Crystal & Space group & System & Functional & Result & expt. \\
\hline
LiTmSiO4 & Pnma & - & DFT-r2SCAN & average Bader volume of Li 3.2 Å3; average Bader volume of Tm 12.5 Å3; average Bader volume of Si 2.8 Å3; average Bader volume of O 15.7 Å3 & - \\
orthorhombic Ca$_3$Pd & Pnma & - & DFT-r2SCAN & intraband plasma frequency 2.66 eV; root mean square (RMS) electron velocity on the Fermi surface 3.84 ×10⁵ m/s; resistivity–mean free path product (ρλ) 28.6 ×10⁻¹⁶ Ω m²; smallest intraband plasma frequency 2.34 eV; ħω_p (max) 2.85 eV; ρλ product along the best axis 25.0 ×10⁻¹⁶ Ω m² & - \\
triclinic C$_{12}$H$_{16}$N$_2$O$_3$ & P$\bar{1}$ & - & r²SCAN+rVV10 shifted to the HSE06 gap & direct-transition absorption onset at α = 1 × 10⁴ cm⁻¹ 5.52 eV; theoretical onset–gap separation (E$_{onset}$ − E$_{gap}$) 0.11 eV; direct-transition absorption onset at α = 10 × 10⁴ cm⁻¹ 5.58 eV; direct optical absorption coefficient α at λ = 589 nm 0.00 per μm; maximum theoretical PV efficiency for a 0.5-micrometer-thick absorber (direct absorption only) 0.0 % & - \\
trigonal BaCu$_2$S$_2$ & P$\bar{3}$m1 & - & DFT-r2SCAN & magnitude of e²qQ/h at the Cu site 8.77 MHz; frequency of the uppermost Cu NQR line 4.38 MHz; principal component of the electric field gradient at the sulfur site -1.24 ×10²¹ V/m²; asymmetry parameter of the electric field gradient at S 0.00; magnitude of e²qQ/h at the S site 2.08 MHz; frequency of the uppermost S NQR line 1.04 MHz & - \\
tetragonal Sc$_4$RuIr & P4/mmm & 99Ru Mössbauer spectrum & DFT-r2SCAN & ruthenium isomer shift referenced to metallic ruthenium 0.08 mm/s; quadrupole coupling eQV_zz at the Ru site 0.77 mm/s; principal component of the electric field gradient at the ruthenium site 9.88 ×10²¹ V/m²; asymmetry parameter of the electric field gradient at Ru 0.00 & - \\
tetragonal BaAgGa$_2$Al & I$\bar{4}$m2 & - & DFT-r2SCAN & shortest Ag–Ga bond length 2.69 Å; shortest Ga–Al bond length 2.69 Å; Ga–Ga nearest-neighbor distance 2.69 Å; shortest Ba–Ga bond length 3.46 Å & - \\
Mn5Co4Ru & P4/mmm & - & DFT-r2SCAN & average Mn Bader charge 0.51 e; average Co Bader charge -0.47 e; average Ru Bader charge -0.65 e & - \\
Sr3Ag2Al9 & Immm & - & DFT-r2SCAN & maximum ρλ over the transport axes 44.6 ×10⁻¹⁶ Ω m² & - \\
trigonal Sr$_5$Ta$_4$O$_{15}$ & P$\bar{3}$m1 & - & GW (G0W0 from r²SCAN) & theoretical band gap 5.15 eV & band gap 4.75 eV (hexagonal, powder) \\
hexagonal ScZrGa & P6$_3$/mmc & - & DFT-r2SCAN & average Bader volume of Sc 12.3 Å3; average Bader volume of Zr 20.3 Å3; average Bader volume of Ga 28.1 Å3 & - \\
tetragonal CaMn$_2$As$_2$ & I4/mmm & - & DFT-r2SCAN & principal component of the electric field gradient at the calcium site -0.067 ×10²¹ V/m²; asymmetry parameter of the electric field gradient at Ca 0.00; magnitude of e²qQ/h at the Ca site 0.066 MHz; frequency of the uppermost Ca NQR line 0.014 MHz; principal component of the electric field gradient at the manganese site 2.62 ×10²¹ V/m²; asymmetry parameter of the electric field gradient at Mn 0.00 & - \\
orthorhombic Mg$_8$Zn$_3$Ga$_2$ & Cmmm & - & DFT-r2SCAN & principal component of the electric field gradient at the gallium site 3.73 ×10²¹ V/m²; asymmetry parameter of the electric field gradient at Ga 0.09; magnitude of e²qQ/h at the Ga site 15.4 MHz; frequency of the uppermost Ga NQR line 7.72 MHz & - \\
cubic Ni$_3$Ga$_4$ & Ia$\bar{3}$d & - & DFT-r2SCAN & absorption cross section per particle volume (C$_{abs}$/V) for a small sphere immersed in water, 400 to 700 nm 19 μm²/μm³; absorption cross section per particle volume (C$_{abs}$/V) for a small sphere immersed in water, 700 to 1350 nm 6.1 μm²/μm³ & - \\
hexagonal EuHg$_3$ & P6$_3$/mmc & - & DFT-r2SCAN & Eu spin moment magnitude (with SOC) 6.84 μB & - \\
tetragonal Li$_2$In$_5$ & P4/mbm & - & DFT-r2SCAN & absorption cross section per particle volume (C$_{abs}$/V) for a small sphere immersed in water, 400 to 700 nm 5.9 μm²/μm³; absorption cross section per particle volume (C$_{abs}$/V) for a small sphere immersed in water, 700 to 1350 nm 1.4 μm²/μm³ & - \\
tetragonal BaAg$_6$Ga$_2$ & P4/mmm & - & DFT-r2SCAN & shear modulus 21.1 GPa; Young's modulus 57.3 GPa; Poisson ratio (ν) 0.36; density 8.20 g/cm³; incompressibility K 66.7 GPa; elastic anisotropy index Aᵁ 4.8 & - \\
TaCoRuIn & F-43m & - & DFT-r2SCAN & Ta 5d PDOS per atom integrated over occupied states 3.9; centroid of the occupied Ta 5d PDOS (E$_F$ = 0) -2.99 eV; Co 3d PDOS per atom integrated over occupied states 7.8; centroid of the occupied Co 3d PDOS (E$_F$ = 0) -2.42 eV; Ru 4d PDOS per atom integrated over occupied states 7.4; centroid of the occupied Ru 4d PDOS (E$_F$ = 0) -2.67 eV & - \\
tetragonal Tl$_4$HgF$_4$ & I4/m & - & r²SCAN+rVV10 & theoretical minimum direct band gap with spin-orbit coupling 2.59 eV & - \\
ZnInSbF6 & P3 & - & DFT-HSE06 & theoretical minimum direct band gap 3.74 eV; theoretical band gap including spin-orbit coupling 3.46 eV; theoretical minimum direct band gap with spin-orbit coupling 3.62 eV & - \\
CeSmO2Cl2 & P4mm & - & r²SCAN+U & shortest Sm–O bond length 2.32 Å; shortest Ce–O bond length 2.35 Å; shortest Sm–Cl bond length 3.09 Å & - \\
rhombohedral ScZr$_4$Se$_8$ & R$\bar{3}$m & - & DFT-r2SCAN & shear modulus 38.2 GPa; Young's modulus 93.7 GPa; Poisson ratio (ν) 0.23; density 5.51 g/cm³; incompressibility K 55.8 GPa; elastic anisotropy index Aᵁ 0.49 & - \\
cubic Fe$_4$RhAu & F$\bar{4}$3m & - & DFT-r2SCAN & density of states at the Fermi level with spin-orbit coupling 0.53 per eV per atom & - \\
hexagonal YPdPb & P$\bar{6}$2m & - & DFT-r2SCAN & wavelength at the reflectance minimum 500 nm; dip reflectivity R$_{dip}$ 44 % & - \\
monoclinic Ge$_2$Br$_3$F & C2/m & - & r²SCAN+rVV10 & theoretical minimum direct band gap 2.82 eV & - \\